First-principles data

compound & space group & theory & result \\
\hline
monoclinic Ag2 Hg1 S3 Se1 Sn1 & No. 8 & PET-OMAD-S+D3(BJ) (machine-learned potential) & shear modulus (Hill average) 12.30 GPa; Young's modulus (Hill average) 34.00 GPa; highest zone-centre vibration of the computed cell 336.8 cm⁻¹; energy of mixing from Ag2HgSnS4 and Ag2HgSnSe4 in the I-42m structure -0.196 meV/atom; Poisson's ratio (Hill average) 0.382; longitudinal speed of sound in a polycrystal 3.227 km/s \\
BaAuZn2 & R3m & PET-OMAD-S (machine-learned potential) & shear modulus (Hill average) 16.44 GPa; Young's modulus (Hill average) 44.30 GPa; elastic constant C11 91.80 GPa; elastic constant C12 47.63 GPa; elastic constant C13 24.89 GPa; elastic constant C33 68.25 GPa \\
K$_{3}$Lu$_{3}$SeS$_{5}$ & #157 & CAM-B3LYP & shear modulus (Hill average) 28.16 GPa; Young's modulus (Hill average) 70.11 GPa; highest zone-centre vibration of the computed cell 277.5 cm⁻¹; energy of mixing from KLuSe2 and KLuS2 in the P-3m1 structure 3.319 meV/atom; Poisson's ratio (Hill average) 0.245; longitudinal speed of sound in a polycrystal 4.222 km/s \\
NaLiSO4 & I-4 & MACE-MPA-0 (machine-learned potential) & shear modulus (Hill average) 13.59 GPa; Young's modulus (Hill average) 36.33 GPa; elastic constant C11 58.13 GPa; elastic constant C12 27.42 GPa; elastic constant C13 29.27 GPa; elastic constant C33 47.28 GPa \\
Sn2PbSi & P3m1 & PET-OMat-S (machine-learned potential) & shear modulus (Hill average) 18.59 GPa; Young's modulus (Hill average) 47.98 GPa; elastic constant C11 63.22 GPa; elastic constant C12 28.59 GPa; elastic constant C13 20.58 GPa; elastic constant C33 77.12 GPa \\
HgZn$_{5}$S$_{4}$Te$_{2}$ & #146 & Stillinger-Weber (force field) & shear modulus (Hill average) 32.87 GPa; Young's modulus (Hill average) 87.40 GPa; elastic constant C11 141.5 GPa; elastic constant C12 72.41 GPa; elastic constant C13 55.17 GPa; elastic constant C33 125.5 GPa \\
CaRu$_{2}$GeAs & #107 & PET-OMat-S (machine-learned potential) & shear modulus (Hill average) 57.17 GPa; Young's modulus (Hill average) 144.7 GPa; elastic constant C11 210.6 GPa; elastic constant C12 73.86 GPa; elastic constant C13 59.82 GPa; elastic constant C33 138.9 GPa \\
Na$_{3}$InI$_{5}$Cl & #1 & PBEsol & shear modulus (Hill average) 5.25 GPa; Young's modulus (Hill average) 14.19 GPa; highest zone-centre vibration of the computed cell 194.4 cm⁻¹; energy of mixing from Na3InCl6 and Na3InI6 in the R-3 structure 5.368 meV/atom; Poisson's ratio (Hill average) 0.352; longitudinal speed of sound in a polycrystal 2.384 km/s \\
CaCd2La & Fm-3m & PET-OMAD-S (machine-learned potential) & shear modulus (Hill average) 18.16 GPa; Young's modulus (Hill average) 47.64 GPa; elastic constant C11 54.68 GPa; elastic constant C12 35.74 GPa; elastic constant C44 28.05 GPa; Poisson's ratio (Hill average) 0.311 \\
Ru$_{4}$RhAl$_{5}$ & #123 & PET-OMat-S (machine-learned potential) & shear modulus (Hill average) 99.82 GPa; Young's modulus (Hill average) 255.5 GPa; elastic constant C11 295.8 GPa; elastic constant C12 141.0 GPa; elastic constant C13 142.3 GPa; elastic constant C33 298.9 GPa \\
MoAl$_{2}$Cu & #123 & PET-OMat-S (machine-learned potential) & shear modulus (Hill average) 42.81 GPa; Young's modulus (Hill average) 116.5 GPa; elastic constant C11 202.9 GPa; elastic constant C12 119.3 GPa; elastic constant C13 118.6 GPa; elastic constant C33 149.4 GPa \\
Ta3Al5 & Fmm2 & PBEsol & shear modulus (Hill average) 60.86 GPa; Young's modulus (Hill average) 159.0 GPa; Poisson's ratio (Hill average) 0.306; longitudinal speed of sound in a polycrystal 5.051 km/s; transverse speed of sound in a polycrystal 2.669 km/s; elastic Debye temperature 349.1 K \\
Zr$_{2}$NbMo$_{3}$ & #166 & PET-OMAD-S (machine-learned potential) & shear modulus (Hill average) 38.24 GPa; Young's modulus (Hill average) 106.5 GPa; elastic constant C11 221.4 GPa; elastic constant C12 142.2 GPa; elastic constant C13 134.0 GPa; elastic constant C33 221.8 GPa \\
La$_{3}$Sb$_{2}$Se & #164 & PET-OMat-S (machine-learned potential) & shear modulus (Hill average) 28.73 GPa; Young's modulus (Hill average) 73.53 GPa; elastic constant C11 92.99 GPa; elastic constant C12 31.12 GPa; elastic constant C13 43.96 GPa; elastic constant C33 76.46 GPa \\
Au$_{2}$In & #139 & PET-OMAD-S (machine-learned potential) & shear modulus (Hill average) 9.80 GPa; Young's modulus (Hill average) 28.51 GPa; elastic constant C11 101.8 GPa; elastic constant C12 92.81 GPa; elastic constant C13 100.5 GPa; elastic constant C33 215.6 GPa \\
KBaAs & #216 & PBEsol & shear modulus (Hill average) 11.42 GPa; Young's modulus (Hill average) 29.59 GPa; elastic constant C11 45.36 GPa; elastic constant C12 13.61 GPa; elastic constant C44 9.13 GPa \\